PET-OMat-S (machine-learned potential) run on MgCdSn2P4 (I-4) finished: formation enthalpy = -0.2 eV atom⁻¹
optB88-vdW run on ScTiAg8 (P4/m) finished: volume per atom = 18 Å³ per atom
DFT-r2SCAN run on Li2LaScTe4 (P2/m) finished: volume per atom = 29 Å³ per atom
HSEsol run on Mg4HgSe2Te3 (Imm2) finished: lowest zone-centre optic mode frequency (negative when imaginary) = 25.43 cm^-1
BEEF-vdW run on AgSc2AsSe2 (I-4m2) finished: elastic Debye temperature θD = 157.3 K
MACE-MPA-0 (machine-learned potential) run on LuPd2Sn (Fm-3m), +1.5% shear strain between [001] and [110] finished: lowest zone-centre optic mode frequency (negative when imaginary) = 71.80 cm^-1
MACE-MPA-0 (machine-learned potential) run on Mg3Cd3Se5Te (P3m1), -1.6% uniaxial strain along [0001] (remark: without LO-TO splitting) finished: highest Γ-point phonon frequency = 287 cm^-1
DFT-PBEsol run on CaPt3Cu2 (P6/mmm), cell parameters taken from BaPt3Cu2 (remark: doubtful) finished: density of states within about 0.2 eV of the Fermi energy = 0.629 states/eV per atom
DFT-r2SCAN run on NaLi3Sr2S4 (Cm) (remark: without LO-TO splitting) finished: highest Γ-point phonon frequency = 385 cm^-1
r²SCAN+rVV10 run on Sr2LaFe3O9 (P-3m1) finished: total magnetic moment per atom = 0.8 μB per atom
MS-PBEl run on Sc3AlN (P63/mmc) finished: density of states within about 0.2 eV of the Fermi energy = 0.840 states/eV per atom
DFT-HSE06 run on TaNi5 (Cmmm) finished: density of states within about 0.2 eV of the Fermi energy = 0.421 states/eV per atom